Simulation summary

β-Si3N4 (space group P6_3/m, No. 176), Ir_{i} defect, charge 0, spin 1/2, about C1 symmetry, nucleus: N with 3 Si at 1.73 to 1.74 Å, 3.18 Å from the atom with the most spin / r2SCAN on HSE06 geometries (remark: in a test radical the isotropic part was over 25% off the all-electron value) / isotropic ¹⁴N hfcc 2.30 MHz / dipolar hyperfine coupling T of ¹⁴N (A∥ = A_iso + 2T) 0.69 MHz
cubic HfC (space group Fm-3m, No. 225), pure shear stress on the (111) plane in the [11-2] direction / r2SCAN meta-GGA (remark: past the first instability in r2SCAN) / minimum eigenvalue of the acoustic tensor at 21% shear strain 71.8 GPa / minimum eigenvalue of the acoustic tensor at 35% shear strain -16.7 GPa
cubic AlSb (space group F-43m, No. 216), Br_{Sb} defect / r2SCAN+rVV10 / d_min(Br–Al), q = 0 2.53 Å / displacement of Br from the lattice site in charge state 0 1.02 Å
a Si dangling bond (backed by three O) near the interface of SiO2 on Si0.75Ge0.25(110) strained to Si, 4.3 Å into the amorphous SiO2 from interface 2, total charge 0, reaction: Si-H + H′2 → Si-H′ + HH′ / r2SCAN meta-GGA (remark: one path at one site in one model; the same calculation in HSE06 missed its lab check) / forward reaction barrier 2.50 eV / Ea,rev 2.41 eV / energy of the final state relative to the initial state 0.09 eV
monoclinic HfO2, Sn_{Hf}-Ta_{Hf} associate, spin magnetic moments of 0 and 1 μB in charge states -1 and -2, respectively, metastable in charge state -1 / HSE06 hybrid DFT (remark: such barriers missed their lab check, and real ones can be far lower) / classical electron trapping barrier from configuration-coordinate potential energy curves, defect charge -1 before capture 0.00 eV / nonradiative electron capture barrier in the Marcus approximation, charge state -1 before capture 0.00 eV
planar-constrained hexagonal h-Al0.75Sc0.25N doped with Si on 6.25% of cation sites and charge-balanced by 2.08% cation vacancies, pinned to the wurtzite polymorph's (0001) surface mesh, biaxial in-plane strain of -1%, cation disorder from a single Al32Sc12Si3N48 SQS / GGA-PBEsol (remark: not checked against measurements) / total energy relative to the wurtzite-structure film 307.2 meV per formula unit
a shorted capacitor of polar (Pca21) Hf0.5Zr0.5O2 (001) between W(110) electrodes, 8 cation planes thick, ordered alloy, bcc W strained to fit the film, abrupt single-domain model, polarization counted from cubic fluorite, polarized from bottom to top, with one added O atom between cation planes 5 and 6 from the bottom, one per 79 Å², neutral cell / r2SCAN+rVV10 (remark: not checked against measurements) / ΔNe (Bader, defect to bottom electrode's own atoms) -0.13 / defect-induced change in total Bader electron population of the top electrode's host atoms -0.45 / Bader charge of the added O -1.28 e
hydroxylated wurtzite ZnO(10-10), with 3.0 terminal OH, 3.0 bridging OH and 3.0 H2O per nm², Si atom (in C3H9Si; bonded to 3 C, and to O of the surface) of reacted SiMe3Cl (split into C3H10OSi (with OH from the slab, with no bond to the surface) and Cl (on Zn)), coverage 0.75 per nm² / HSE06 ΔSCF on r2SCAN+rVV10 geometries (remark: not checked against measurements; other products may be lower) / Si 2p3/2 photoelectron line shift in binding energy, with Si coordinated to 3 C and one Cl in TMCS vapor set to zero -1.16 eV
α-AlF3(01-12) with a single AlF3 ad-unit, ligand transfer F* + SnCl4 → Cl* + SnFCl3, which hands Cl to the added Al atom (originally bonded to 5 F), 1.92 nm² supercell / r2SCAN+rVV10 / zero-point vibrational energy correction to the barrier from the adsorbed state -0.03 eV / ZPE correction to the transition-state energy (vs. separated reactants) 0.00 eV / ΔZPE_ads (before reaction) 0.03 eV / zero-point vibrational energy correction to the overall reaction energy, separated reactants to separated products -0.01 eV
amorphous InZnO_x (In/Zn = 2/1), O atom (bonded to 4 In; 3.86 Å from the defect) at interstitial H (charge -1; as a hydroxyl; nearest metals Zn at 2.4 Å, In at 2.6 Å, In at 2.7 Å, Zn at 2.8 Å and In at 2.9 Å) / r2SCAN meta-GGA (remark: not checked against measurements; a learned potential made the glass; it may ionize in a larger cell; metals trap two of the electrons, and in HSE06 such forms are almost never as stable as charge +1; includes a lasting rearrangement of the glass; without the cell's charged background, about 0.2 eV higher per unit of positive charge; with the core hole its sign may differ) / initial-state oxygen 1s core-electron binding energy minus its mean value in the film without defects -0.33 eV / O 1s binding energy shift in the initial-state approximation, relative to the same atom without the defect 0.20 eV
reaction Ir(Me-amd)(CO)2* → Ir(CO)2* + Me-amd* on Ir(111) precovered with 5.0 C2H5 per nm², 1.61 nm² cell, Me-amd: N,N'-dimethylacetamidinate / rev-vdW-DF2 (remark: the barrier may be far too high, as the path may not begin at the reactant's lowest pose; the saddle has no imaginary mode on a rigid slab; the saddle is mainly another motion than the bond's breaking) / d(Ir–N) at the transition state for the bond being cleaved 2.11 Å / transition-state net Bader charge of the adsorbate -0.31 e / ZPE correction to the forward barrier 0.02 eV
amorphous In-Ga-Zn-O (In:Ga:Zn = 4:1:1), Ga atom (bonded to 4 O; 2.78 Å from the defect) at interstitial H (charge -1; as H on metal; nearest metals Zn at 1.7 Å, In at 1.8 Å, Ga at 2.8 Å, In at 3.3 Å and In at 3.4 Å) / HSE06 on r2SCAN geometries (remark: such values missed their lab check; a learned potential made the glass; usually not the lowest form at this charge) / ⁷¹Ga NMR quadrupolar coupling parameter C_Q 11.1 MHz